Computed values

ordered Na0.6K0.4F (R-3m, no. 166), neutral fluorine vacancy (site 2 of 3), 30 atoms per supercell by PBE (remark: doubtful) -> total magnetization of the cell 0.257 μB, highest spin moment of any atom 0.006 μB
In2GaAlO6 (indium gallium aluminum oxide) (P-6m2, no. 187), indium-site lead, 1 out of 6 by r²SCAN -> total magnetization of the cell 0.938 μB, highest spin moment of any atom 0.157 μB
O'3-NaNiO2 (C2/m, no. 12), oxygen-site nitrogen, 25% N substitution by HSE03 -> total magnetization of the cell 1 μB, highest spin moment of any atom 0.899 μB
Al4SbPAs2 (Pm), neutral As interstitial, 32-atom cell by LDA (remark: doubtful) -> total magnetization of the cell 0.078 μB, highest spin moment of any atom 0.007 μB
WTi2VO8 (tungsten titanium vanadium oxide) (Cmm2, no. 35), neutral titanium vacancy (site 1 of 2), 24 atoms per supercell by HSEsol -> total magnetization of the cell 2 μB, highest spin moment of any atom 1.379 μB
Ge3SiO8 (C2), Sb substituting for Ge (site 2 of 2), 1 in 6 by r²SCAN -> total magnetization of the cell 1 μB, highest spin moment of any atom 0.224 μB
B3 AlSb, neutral aluminum vacancy, 32 atoms per supercell by HSE06 -> total magnetization of the cell 3 μB, highest spin moment of any atom 0.227 μB
CaHf2O5 (Cmcm), N substituting for O (next to 2 Ca and 2 Hf), 1 in 20 by LDA -> total magnetization of the cell 0.998 μB
ordered CsCl0.5Br0.5 (R-3m, no. 166), bromine-site selenium, 1 out of 7 by PBE -> total magnetization of the cell 1 μB
Ga5AlN6 (gallium aluminum nitride) (P31m, no. 157), neutral gallium vacancy (site 1 of 2), 36 atoms per supercell by PBEsol -> total magnetization of the cell 3.001 μB, highest spin moment of any atom 0.443 μB
NaTaN2 (sodium tantalum nitride) (R-3m, no. 166), neutral tantalum vacancy, 28 atoms per supercell by MS2 (remark: doubtful: the moment doesn't fit the electron count, so bands are partly filled on this k-mesh) -> total magnetization of the cell 4.551 μB, highest spin moment of any atom 0.388 μB
GaAl2N3 (gallium aluminum nitride) (Cm, no. 8), aluminum-site mercury (site 4 of 4), 1 out of 12 by SCAN -> total magnetization of the cell 1 μB, highest spin moment of any atom 0.297 μB
ZnSiN2 (R3m), neutral N vacancy (next to 3 Si and 1 Zn), under -1.2% of biaxial strain in the (0001) plane (on the ordered crystal's own axes), 28-atom cell by PBEsol -> total magnetization of the cell 0.999 μB, highest spin moment of any atom 0.085 μB
NiPS3 (C2/m, no. 12), neutral nickel antisite on the sulfur site (site 2 of 2), 30 atoms per supercell by rev-vdW-DF2 -> total magnetization of the cell 0.000 μB, highest spin moment of any atom 1.023 μB
Ge3Si3N8 (P-6), neutral N-on-Si antisite, 28-atom cell by LDA (remark: doubtful) -> total magnetization of the cell 0.394 μB, highest spin moment of any atom 0.085 μB
γ-Fe2SiO4 (Fd-3m), B substituting for Si, 1 in 4 by LDA -> total magnetization of the cell 32.83 μB, highest spin moment of any atom 3.572 μB